Compound  Space group  Case  lab value  Method  Remark  Surface energy [J m⁻²]
(100) InCuPt<sub>2</sub> surface  I4/mmm, no. 139  8.1 Å film  -  HSE12s  doubtful: it includes the strain energy of another functional's geometry  1.59
PbCdSnTe3  Imm2  (010) surface, 6.3 Å film  -  LDA  doubtful: it includes the strain energy of another functional's geometry  0.22
(100) Ga<sub>5</sub>N<sub>2</sub>P<sub>2</sub>As surface  Imm2, no. 44  3.6 Å film  -  r²SCAN  -  0.64
(001) Ti<sub>4</sub>MgO<sub>8</sub> surface  F-43m, no. 216  8.4 Å film  -  GGA-PBEsol  -  0.71
(001) indium arsenide surface  P4<sub>2</sub>/mnm, no. 136  8.6 Å film  InAs (F-43m): surface energy = 0.43 J/m² (single crystal, (110) face, indentation)  r²SCAN  -  0.53
(101) Cu<sub>2</sub>PSe<sub>4</sub> surface  I-42m, no. 121  9.7 Å film  -  GGA-PBEsol  -  0.30
(100) GaCoMn surface  I4mm, no. 107  7.4 Å film  -  MACE-MPA-0 (machine-learned potential)  -  1.94
(010) lead(II) oxide surface  P2<sub>1</sub>2<sub>1</sub>2<sub>1</sub>, no. 19  8.2 Å film  -  r2SCAN+rVV10  doubtful: a label or description may not fit the structure that was computed  0.45
(110) NiCo<sub>4</sub> surface  I4/m, no. 87  7.7 Å film  -  r²SCAN  doubtful: it includes the strain energy of another functional's geometry  2.71
(110) InCoIrSc surface  F-43m, no. 216  8.9 Å film  -  r²SCAN  -  1.73
(101) Co<sub>8</sub>Mo surface  I4/mmm, no. 139  12.7 Å film  -  EAM (force field)  -  2.18
(100) AgPd<sub>2</sub>Sc<sub>2</sub> surface  P4/mbm, no. 127  3.7 Å film  -  GGA-PBEsol  -  1.58
Rb3Cd2Cl7  I4/mmm  (100) surface, 7.8 Å film  -  r²SCAN  -  0.20
(11-20) GaIn<sub>3</sub>P<sub>2</sub>Sb<sub>2</sub> surface  R3m, no. 160  10.8 Å film  -  r2SCAN+D3(BJ)-ATM  -  0.62
(110) Ag<sub>8</sub>Rh surface  I4/mmm, no. 139  12.0 Å film  -  r²SCAN  -  1.01
monoclinic Ag2ThBa2Se5  C2/m, monoclinic  (100) surface plane, film thickness 12.7 Å  -  PET-MAD-S 1.6 (machine-learned potential)  -  0.48
SrOsO3  C2/m  (001) surface, 4.1 Å film  -  r2SCAN+rVV10  -  1.09
Cs2PtF6  Fm-3m  (110) surface, 12.7 Å film  -  vdW-DF-C09  doubtful: it includes the strain energy of another functional's geometry  0.30
(001) Ga<sub>2</sub>Ti<sub>3</sub>N surface  P4<sub>1</sub>32, no. 213  6.8 Å film  -  HSE06  doubtful: it includes the strain energy of another functional's geometry  2.16
(110) Ag<sub>2</sub>SiAs<sub>2</sub> surface  I-42d, no. 122  9.6 Å film  -  r²SCAN  -  0.49
ScSeS  C2/m  (001) surface, 15.1 Å film  -  r2SCAN+SOC  doubtful: it includes the strain energy of another functional's geometry  0.38
(100) GaAg<sub>3</sub>Pd<sub>4</sub> surface  I4/mmm, no. 139  4.2 Å film  -  r²SCAN  -  1.20
(010) NiNbTi surface  Ima2, no. 46  12.1 Å film  -  r2SCAN+rVV10  -  2.71
Hf2ZrTiN4  R-3m  (11-20) surface, 4.7 Å film  -  GGA-PBEsol  -  3.04
(11-20) NiPd<sub>2</sub>Ge<sub>4</sub> surface  R-3m, no. 166  3.9 Å film  -  GGA-PBEsol  -  1.10
CaZnPb  P63mc  (10-10) surface, 12.2 Å film  -  r2SCAN-L  doubtful: it includes the strain energy of another functional's geometry  0.93
(11-20) AlPtMn surface  P6<sub>3</sub>/mmc, no. 194  4.3 Å film  -  MACE-MPA-0 (machine-learned potential)  -  1.46
(100) HgBa<sub>2</sub>AsSb surface  P2<sub>1</sub>/m, no. 11  15.3 Å film  -  SCAN  doubtful: it includes the strain energy of another functional's geometry  0.31
(110) Ag<sub>3</sub>AuMg surface  Cmcm, no. 63  7.9 Å film  -  EAM (force field)  -  0.93
HfRhGe  P-62m  (10-10) surface, 17.0 Å film  -  r2SCAN+SOC  doubtful: it includes the strain energy of another functional's geometry  2.39
(001) Ga<sub>2</sub>Ti surface  I4<sub>1</sub>/amd, no. 141  18.1 Å film  -  OFR2  doubtful: it includes the strain energy of another functional's geometry  1.40
(010) AlInBSb<sub>3</sub> surface  Imm2, no. 44  6.2 Å film  -  PET-MAD-S 1.6 (machine-learned potential)  -  0.60